Computed values

Calculations on La4MgRu (space group F-43m) with DFT-r2SCAN yield a mean ε2 of the transitions between bands from 800 to 2500 nm of 57.5, a mean absorption of a small sphere in water from 700 to 1350 nm of 4.0 μm² per μm³ and a mean absorption of a small sphere in water from 400 to 700 nm of 16.3 μm² per μm³.
With DFT-r2SCAN, we obtain for Re2TiW (space group Fm-3m, cubic) a mean ε2 of the transitions between bands from 800 to 2500 nm of 47.1, a mean absorption of a small sphere in water from 700 to 1350 nm of 2.2 μm² per μm³ and a mean absorption of a small sphere in water from 400 to 700 nm of 9.7 μm² per μm³.
Calculations on Hg3In2 (space group I-43d) with DFT-r2SCAN yield a mean ε2 of the transitions between bands from 800 to 2500 nm of 70.2, a mean absorption of a small sphere in water from 700 to 1350 nm of 2.4 μm² per μm³ and a mean absorption of a small sphere in water from 400 to 700 nm of 11.1 μm² per μm³.
With DFT-r2SCAN, we obtain for Al2MnRu (space group Fm-3m, cubic) a mean ε2 of the transitions between bands from 800 to 2500 nm of 23.3, a mean absorption of a small sphere in water from 700 to 1350 nm of 7.9 μm² per μm³ and a mean absorption of a small sphere in water from 400 to 700 nm of 18.2 μm² per μm³.
Calculations on IrPdPt (space group P4/nmm, tetragonal) with r2SCAN+rVV10 yield a mean ε2 of the transitions between bands from 800 to 2500 nm of 78.9, a mean absorption of a small sphere in water from 700 to 1350 nm of 1.7 μm² per μm³ and a mean absorption of a small sphere in water from 400 to 700 nm of 9.4 μm² per μm³.
Calculations on RhSm2Sr5 (space group R-3m, rhombohedral) with DFT-r2SCAN yield a mean ε2 of the transitions between bands from 800 to 2500 nm of 27.3, a mean absorption of a small sphere in water from 700 to 1350 nm of 8.7 μm² per μm³ and a mean absorption of a small sphere in water from 400 to 700 nm of 38.2 μm² per μm³.
Calculations on K2Na6PdGa (space group P4/nmm) with DFT-r2SCAN yield a mean ε2 of the transitions between bands from 800 to 2500 nm of 9.0, a mean absorption of a small sphere in water from 700 to 1350 nm of 3.6 μm² per μm³ and a mean absorption of a small sphere in water from 400 to 700 nm of 124.2 μm² per μm³.
Calculations on Bi7Te (space group P-3m1) with r2SCAN+rVV10 yield a mean ε2 of the transitions between bands from 800 to 2500 nm of 55.6, a mean absorption of a small sphere in water from 700 to 1350 nm of 2.2 μm² per μm³ and a mean absorption of a small sphere in water from 400 to 700 nm of 7.1 μm² per μm³.
With DFT-r2SCAN, we obtain for BaPd2Al2 (space group P4/nmm) a mean ε2 of the transitions between bands from 800 to 2500 nm of 41.0, a mean absorption of a small sphere in water from 700 to 1350 nm of 4.0 μm² per μm³ and a mean absorption of a small sphere in water from 400 to 700 nm of 35.8 μm² per μm³.
With DFT-r2SCAN, we obtain for Sc3Si5 (space group Fdd2, orthorhombic) a mean ε2 of the transitions between bands from 800 to 2500 nm of 34.9, a mean absorption of a small sphere in water from 700 to 1350 nm of 4.4 μm² per μm³ and a mean absorption of a small sphere in water from 400 to 700 nm of 12.2 μm² per μm³.
With DFT-r2SCAN, we obtain for Ca3IrLa (space group Cmcm, orthorhombic) a mean ε2 of the transitions between bands from 800 to 2500 nm of 25.9, a mean absorption of a small sphere in water from 700 to 1350 nm of 8.6 μm² per μm³ and a mean absorption of a small sphere in water from 400 to 700 nm of 32.5 μm² per μm³.
Calculations on AlCoGa (space group Pnma, orthorhombic) with DFT-r2SCAN yield a mean ε2 of the transitions between bands from 800 to 2500 nm of 27.4, a mean absorption of a small sphere in water from 700 to 1350 nm of 6.6 μm² per μm³ and a mean absorption of a small sphere in water from 400 to 700 nm of 15.1 μm² per μm³.
Calculations on Al14GeTa2Zn3 (space group P4/nmm, tetragonal) with DFT-r2SCAN yield a mean ε2 of the transitions between bands from 800 to 2500 nm of 107.8, a mean absorption of a small sphere in water from 700 to 1350 nm of 2.0 μm² per μm³ and a mean absorption of a small sphere in water from 400 to 700 nm of 8.4 μm² per μm³.
Calculations on CdIn (space group Cmcm, orthorhombic) with DFT-r2SCAN yield a mean ε2 of the transitions between bands from 800 to 2500 nm of 64.1, a mean absorption of a small sphere in water from 700 to 1350 nm of 1.5 μm² per μm³ and a mean absorption of a small sphere in water from 400 to 700 nm of 5.0 μm² per μm³.
Calculations on TaC (space group P63/mmc) with r2SCAN+rVV10 yield a mean ε2 of the transitions between bands from 800 to 2500 nm of 67.1, a mean absorption of a small sphere in water from 700 to 1350 nm of 3.1 μm² per μm³ and a mean absorption of a small sphere in water from 400 to 700 nm of 23.2 μm² per μm³.
With DFT-r2SCAN, we obtain for GaIn2Pd2 (space group P-3m1, trigonal) a mean ε2 of the transitions between bands from 800 to 2500 nm of 19.0, a mean absorption of a small sphere in water from 700 to 1350 nm of 6.0 μm² per μm³ and a mean absorption of a small sphere in water from 400 to 700 nm of 15.2 μm² per μm³.
Calculations on Nb5Te4 (space group I4/m, tetragonal) with DFT-r2SCAN yield a mean ε2 of the transitions between bands from 800 to 2500 nm of 35.7, a mean absorption of a small sphere in water from 700 to 1350 nm of 6.5 μm² per μm³ and a mean absorption of a small sphere in water from 400 to 700 nm of 15.2 μm² per μm³.
With DFT-r2SCAN, we obtain for MgNi4Th (space group F-43m, cubic) a mean ε2 of the transitions between bands from 800 to 2500 nm of 52.9, a mean absorption of a small sphere in water from 700 to 1350 nm of 4.7 μm² per μm³ and a mean absorption of a small sphere in water from 400 to 700 nm of 15.3 μm² per μm³.
With DFT-r2SCAN, we obtain for Ni2SnTi2 (space group P4_2/mnm, tetragonal) a mean ε2 of the transitions between bands from 800 to 2500 nm of 45.1, a mean absorption of a small sphere in water from 700 to 1350 nm of 3.3 μm² per μm³ and a mean absorption of a small sphere in water from 400 to 700 nm of 12.0 μm² per μm³.
With DFT-r2SCAN, we obtain for Ir2Ni2Rh (space group C2/m, monoclinic) a mean ε2 of the transitions between bands from 800 to 2500 nm of 104.9, a mean absorption of a small sphere in water from 700 to 1350 nm of 1.8 μm² per μm³ and a mean absorption of a small sphere in water from 400 to 700 nm of 7.9 μm² per μm³.
With DFT-r2SCAN, we obtain for Ti2CN (space group R-3m) a mean ε2 of the transitions between bands from 800 to 2500 nm of 4.8, a mean absorption of a small sphere in water from 700 to 1350 nm of 14.3 μm² per μm³ and a mean absorption of a small sphere in water from 400 to 700 nm of 12.9 μm² per μm³.
With DFT-r2SCAN, we obtain for Sc3SiN (space group Pm-3m) a mean ε2 of the transitions between bands from 800 to 2500 nm of 16.3, a mean absorption of a small sphere in water from 700 to 1350 nm of 5.6 μm² per μm³ and a mean absorption of a small sphere in water from 400 to 700 nm of 16.6 μm² per μm³.
Calculations on Al4GaMg (space group Cmcm, orthorhombic) with DFT-r2SCAN yield a mean ε2 of the transitions between bands from 800 to 2500 nm of 130.8, a mean absorption of a small sphere in water from 700 to 1350 nm of 0.7 μm² per μm³ and a mean absorption of a small sphere in water from 400 to 700 nm of 2.3 μm² per μm³.
Calculations on CdRhSr2 (space group Fm-3m, cubic) with DFT-r2SCAN yield a mean ε2 of the transitions between bands from 800 to 2500 nm of 20.9, a mean absorption of a small sphere in water from 700 to 1350 nm of 6.2 μm² per μm³ and a mean absorption of a small sphere in water from 400 to 700 nm of 35.2 μm² per μm³.
Calculations on Al4C6Hf3 (space group R-3m, rhombohedral) with DFT-r2SCAN yield a mean ε2 of the transitions between bands from 800 to 2500 nm of 10.1, a mean absorption of a small sphere in water from 700 to 1350 nm of 6.7 μm² per μm³ and a mean absorption of a small sphere in water from 400 to 700 nm of 14.1 μm² per μm³.
With r2SCAN+rVV10, we obtain for GeI5La4 (space group C2/m, monoclinic) a mean ε2 of the transitions between bands from 800 to 2500 nm of 7.1, a mean absorption of a small sphere in water from 700 to 1350 nm of 14.2 μm² per μm³ and a mean absorption of a small sphere in water from 400 to 700 nm of 12.5 μm² per μm³.
With DFT-r2SCAN, we obtain for Ca4IrMg (space group F-43m, cubic) a mean ε2 of the transitions between bands from 800 to 2500 nm of 34.9, a mean absorption of a small sphere in water from 700 to 1350 nm of 6.9 μm² per μm³ and a mean absorption of a small sphere in water from 400 to 700 nm of 31.8 μm² per μm³.
With DFT-r2SCAN, we obtain for Pd4S (space group P-421c) a mean ε2 of the transitions between bands from 800 to 2500 nm of 39.7, a mean absorption of a small sphere in water from 700 to 1350 nm of 6.0 μm² per μm³ and a mean absorption of a small sphere in water from 400 to 700 nm of 16.4 μm² per μm³.
With DFT-r2SCAN, we obtain for Ge3Y (space group Cmcm, orthorhombic) a mean ε2 of the transitions between bands from 800 to 2500 nm of 42.1, a mean absorption of a small sphere in water from 700 to 1350 nm of 3.1 μm² per μm³ and a mean absorption of a small sphere in water from 400 to 700 nm of 14.9 μm² per μm³.
Calculations on Ba2Bi3 (space group I-43d, cubic) with DFT-r2SCAN yield a mean ε2 of the transitions between bands from 800 to 2500 nm of 14.0, a mean absorption of a small sphere in water from 700 to 1350 nm of 9.6 μm² per μm³ and a mean absorption of a small sphere in water from 400 to 700 nm of 18.6 μm² per μm³.
Calculations on CN2NaTa2 (space group P-3m1, trigonal) with DFT-r2SCAN yield a mean ε2 of the transitions between bands from 800 to 2500 nm of 4.8, a mean absorption of a small sphere in water from 700 to 1350 nm of 5.9 μm² per μm³ and a mean absorption of a small sphere in water from 400 to 700 nm of 20.0 μm² per μm³.
With DFT-r2SCAN, we obtain for Au2K2Zn (space group I4/mmm, tetragonal) a mean ε2 of the transitions between bands from 800 to 2500 nm of 1.4, a mean absorption of a small sphere in water from 700 to 1350 nm of 23.8 μm² per μm³ and a mean absorption of a small sphere in water from 400 to 700 nm of 29.2 μm² per μm³.